MnIn(BO₃)₂ in P1̄, 600 K
functional: r²SCAN+U
a-axis phonon thermal conductivity κph: 7.1 W/mK
κ_lat (b axis): 5.8 W/mK
lattice thermal conductivity along the c axis: 5.3 W/mK

CuMg(SeO3)2 in C2/m, at 300 K
functional: r2SCAN
phononic part of the thermal conductivity: 8.8 W/mK
isotopically pure κph: 8.9 W/mK
lattice thermal conductivity at a grain size of 100 nm: 5.7 W/mK
lattice thermal diffusivity αL: 3.8 mm²/s
volumetric heat capacity at constant volume: 2.31 MJ/(m³ K)
heat-capacity-weighted mean anharmonic linewidth relative to frequency (%): 2.0

Mg5CoO6 in C2/m, at 300 K
functional: r²SCAN+U
a-axis phonon thermal conductivity κph: 25 W/mK
κ_lat (b axis): 23 W/mK
lattice thermal conductivity along the c axis: 25 W/mK

Sr₃MgPdO₆ in R3̄c, 300 K
functional: r2SCAN
phononic part of the thermal conductivity: 5.3 W/mK
isotopically pure κph: 5.4 W/mK
lattice thermal conductivity at a grain size of 100 nm: 3.9 W/mK
lattice thermal diffusivity αL: 2.1 mm²/s
volumetric heat capacity at constant volume: 2.52 MJ/(m³ K)
heat-capacity-weighted mean anharmonic linewidth relative to frequency (%): 1.9

Mg₂Co₃O₈ in P1̄, 300 K
functional: r²SCAN+U
phononic part of the thermal conductivity: 19 W/mK
isotopically pure κph: 19 W/mK
lattice thermal conductivity at a grain size of 100 nm: 11 W/mK
lattice thermal diffusivity αL: 6.4 mm²/s
volumetric heat capacity at constant volume: 2.98 MJ/(m³ K)
heat-capacity-weighted mean anharmonic linewidth relative to frequency (%): 0.99

BaPdWO₆ in P312, 600 K
functional: r2SCAN
a-axis phonon thermal conductivity κph: 2.3 W/mK
κ_lat (b axis): 2.3 W/mK
lattice thermal conductivity along the c axis: 1.4 W/mK

Zn3Ga2Se6 in R3, at 300 K
functional: r2SCAN
a-axis phonon thermal conductivity κph: 5.7 W/mK
κ_lat (b axis): 5.7 W/mK
lattice thermal conductivity along the c axis: 6.7 W/mK

La₃YSc₄O₁₂ in Pm, 600 K
functional: r2SCAN
phononic part of the thermal conductivity: 2.2 W/mK
isotopically pure κph: 2.2 W/mK
lattice thermal conductivity at a grain size of 100 nm: 1.8 W/mK
lattice thermal diffusivity αL: 0.72 mm²/s
volumetric heat capacity at constant volume: 2.99 MJ/(m³ K)
heat-capacity-weighted mean anharmonic linewidth relative to frequency (%): 6.5